crystal & symmetry & system & method & result \\
\hline
ordered Ga$_{0.875}$Al$_{0.125}$S & P3m1 & +0.5% uniaxial strain along [11-20] & r2SCAN+rVV10 & ΔE vs. the undeformed cell 0.188 meV atom⁻¹; uniaxial stress (tension positive) 0.558 GPa \\
AgAuAl$_{2}$O$_{4}$ & P$\bar{6}$m2 & +3% uniaxial strain along [0001] & PBEsol+D3 & ΔE vs. the undeformed cell 14.20 meV atom⁻¹; uniaxial stress (tension positive) 13.54 GPa \\
Rh2PtNiAl4 & R-3m & +4.5% shear strain between [1-100] and [0001] & MACE-MPA-0 (machine-learned potential) & ΔE vs. the undeformed cell 3.961 meV atom⁻¹; τ$_{shear}$ 2.150 GPa \\
CaAl$_{2}$C$_{2}$ & P$\bar{3}$m1 & -3.6% biaxial strain in the (0001) plane, other dimensions held & r2SCAN & ΔE vs. the undeformed cell 43.83 meV atom⁻¹; mean in-plane stress (negative in compression) -16.22 GPa \\
InGa$_{6}$P$_{5}$As$_{2}$ & R3m & -1.5% uniaxial strain along [11-20] & PET-OMat-S (machine-learned potential) & ΔE vs. the undeformed cell 1.756 meV atom⁻¹; uniaxial stress (tension positive) -1.659 GPa \\
AlN & P4$_{2}$/mnm & -3% uniaxial strain along [110] & PBEsol+D3(BJ) & ΔE vs. the undeformed cell 8.891 meV atom⁻¹; uniaxial stress (tension positive) -8.754 GPa \\
β-Sn & I41/amd & +2% biaxial strain in the (110) plane, other dimensions held & GFN1-xTB (tight binding) & ΔE vs. the undeformed cell 13.35 meV atom⁻¹; mean in-plane stress (negative in compression) 4.591 GPa \\
LaAuSn & P6$_{3}$mc & +2% biaxial strain in the (0001) plane & r2SCAN+D3(BJ) & ΔE vs. the undeformed cell 8.858 meV atom⁻¹; mean in-plane stress (negative in compression) 2.699 GPa \\
Ga4Al3P3Sb4 & R3m & +2.25% shear strain between [0001] and [1-100] & SevenNet-l3i5 (machine-learned potential) & ΔE vs. the undeformed cell 1.000 meV atom⁻¹; τ$_{shear}$ 0.554 GPa \\
ordered Hg$_{0.2}$Cd$_{0.8}$Se$_{0.2}$Te$_{0.8}$ & R3m & +0.75% biaxial strain in the (0001) plane & Stillinger-Weber (force field) & ΔE vs. the undeformed cell 0.973 meV atom⁻¹; mean in-plane stress (negative in compression) 0.630 GPa \\
Y$_{2}$Ge$_{2}$O$_{7}$ & C2/m & +2% biaxial strain in the (001) plane, other dimensions held & LDA & ΔE vs. the undeformed cell 10.62 meV atom⁻¹; mean in-plane stress (negative in compression) 6.104 GPa \\
ZrSn$_{2}$S$_{4}$Se$_{2}$ & P3m1 & +3% uniaxial strain along [11-20] & optB88-vdW & ΔE vs. the undeformed cell 6.598 meV atom⁻¹; uniaxial stress (tension positive) 2.797 GPa \\
chalcopyrite ZnSnP$_{2}$ & - & +1.6% uniaxial strain along [001], other dimensions held & PBEsol & ΔE vs. the undeformed cell 1.956 meV atom⁻¹; uniaxial stress (tension positive) 1.742 GPa \\
HgGeS & P3m1 & +2.4% biaxial strain in the (0001) plane & rVV10 & ΔE vs. the undeformed cell 3.248 meV atom⁻¹; mean in-plane stress (negative in compression) 0.713 GPa \\
γ-InSe & - & +4.5% shear strain between [1-100] and [0001] & rVV10 & ΔE vs. the undeformed cell 2.151 meV atom⁻¹; τ$_{shear}$ 0.522 GPa \\
Ag$_{2}$HgGeS$_{3}$Te & Cm & +3% biaxial strain in the (001) plane & PBEsol & ΔE vs. the undeformed cell 5.612 meV atom⁻¹; mean in-plane stress (negative in compression) 1.209 GPa \\